First-principles data

gas-phase reaction GaH2(OiPr) → GaH(OiPr) + H / a collision-limit estimate on ωB97M(2)//PBE0-D3(BJ) (remark: not checked against measurements) / maximum possible log10 k∞ at 200 °C, k∞ in s⁻¹: -20.4 / maximum possible log10 k∞ at 300 °C, k∞ in s⁻¹: -13.9 / maximum possible log10 k∞ at 400 °C, k∞ in s⁻¹: -9.4
F interstitial in a TaN(001)/amorphous Al2O3/TaN(001) stack containing 4.8 additional O per nm², 2.0 Å from the electrode's outer plane at interface 1, 8.0×10¹³ per cm² / LAK (remark: one site in one model; not checked against measurements) / formation energy at the metal gate Fermi level, chemical potential from F2 molecules: -3.26 eV
a-SiO2 after densification, one CO molecule / transition-state theory on PBE0-D3(BJ) on r2SCAN+rVV10 geometries (remark: not checked against measurements; the glass is a bond-switching model; uncertain by an order of magnitude or more; a real film may be far more permeable) / dilute-gas permeability at 25 °C (log10 of the value in mol/(m s Pa), median of 5 cells): -49.6 / dilute-gas permeability at 200 °C (log10 of the value in mol/(m s Pa), median of 5 cells): -37.2 / dilute-gas permeability at 400 °C (log10 of the value in mol/(m s Pa), median of 5 cells): -30.8 / dilute-gas permeability at 900 °C (log10 of the value in mol/(m s Pa), median of 5 cells): -24.3
amorphous Si3N4 with 4.3 NH2 and 4.3 NH per nm², MoO2Cl2 adsorbed on a full inhibitor layer of 2,2,6,6-tetramethyl-3,5-heptanedione (enol) (bound by Hthd + NH2* → C11H19O2* + NH3; 1.7 per nm²), less one molecule per cell,, 1.16 nm² cell, gas at 10 Pa / transition-state theory on rev-vdW-DF2//r2SCAN+rVV10 (remark: not checked against measurements; one patch of a glass that a learned potential made; the reference layer relaxed to a lower form; the slab has a lower form; with estimated vibrations) / log10 of the fractional coverage of physisorbed or chemisorbed intact molecules in equilibrium with the gas at 400 °C, not counting reactions: -6.2
Ir (space group Fm-3m), Al on Ir's site / r²SCAN / Al Bader charge: 2.32 e / Al site moment, m(Al): 0.0 Bohr magnetons / V_rel: -0.7 Å3 / d_min(Al-Ir): 2.71 Å
inward diffusive transport of hydrogen at the stepped (321)-oriented Mo surface, the most weakly bound atom of an adsorbed layer of 14.4 H atoms/nm² (8 per cell), with the others left on the surface, from its most stable site up to 2.15 Å deep to that 2.15 to 4.3 Å deep, no tunneling / BEEF-vdW + harmonic transition-state theory on rescaled rev-vdW-DF2 geometries and vibrations (remark: not checked against measurements) / log₁₀[k(200 °C)/s⁻¹]: 8.1 / log₁₀[k(300 °C)/s⁻¹]: 9.0 / log₁₀[k(400 °C)/s⁻¹]: 9.6
ZrO2:Ba (3.12 cat%) in the monoclinic P21/c phase with compensating V_O on 1.56% of sites, clamped to the polar phase's (001) plane at -2% biaxial strain, in its own lowest orientation, one quasi-random Zr31BaO63 cell / r²SCAN (remark: not checked against measurements) / computed bandgap (counting any defect levels): 4.21 eV
the gas-phase dissociation C2H3Cl⁻ (in loosely held pieces) → C2H3⁻ + Cl, parent molecule: chloroethylene / ωB97M-V//ωB97X-D3(BJ) (remark: not checked against measurements; the ion is at best metastable) / fragmentation energy at 0 K: 3.24 eV
the aqueous equilibrium [Co(H2O)6]²⁺ + C2H6O7P2²⁻ ⇌ [Co(C2H6O7P2)(H2O)4] + 2 H2O, ligand, in any protonation state: 1-hydroxyethane-1,1-diphosphonate / PBE0-D3(BJ)/SMD//B3LYP-D4 with no outer waters (remark: the same calculation in ωB97M-V/SMD missed its lab check; the method's mean absolute error on like measurements is 8.8 log units) / common logarithm of the equilibrium binding constant at 25 °C: 14.7
elementary step Ti(NH2)Cl2* + H* → Ti(NH2)Cl* + HCl* on N/Ti-terminated TiN(100) / r2SCAN+rVV10//rev-vdW-DF2 (remark: the same calculation in rev-vdW-DF2 missed its lab check; only an estimate, as no saddle converged; a reactant or product has no intact minimum) / barrier height from the separately adsorbed reactants: 2.28 eV
isolated system of one neutral boron atom and one neutral yttrium atom, lowest electronic state found, relative to the separate atoms / scalar-relativistic LDA (remark: not checked against measurements) / energy relative to the separated atoms at R = 1.5 Å: 1.361 eV / energy relative to the separated atoms at R = 1.6 Å: -0.160 eV / energy relative to the separated atoms at R = 1.8 Å: -1.733 eV / energy relative to the separated atoms at R = 2 Å: -2.999 eV
Si(100)-(2×1) passivated with one Cl per dimer atom (two per dimer), etch step (*Ge)2SiCl2 + Cl(g) → (*Ge)SiCl3 + *Ge• (Cl• breaking the Si-Ge back bond, from the Si side; once the site has reacted with 1 Cl2; Ge in place of two of the site's Si neighbours), 1.18 nm² cell / r2SCAN+rVV10 (remark: not checked against measurements; includes the strain of a crowded layer; the path was followed in a higher electronic state; without the halogen atom's spin-orbit coupling) / ΔE_rxn (separated reactants → product): -2.74 eV